First-principles data

We ran rSCAN on a two-dimensional (2D) nanosheet of cadmium monoxide (biaxial in-plane strain ε = -1.2%) and found that its electron affinity is 3.78 eV.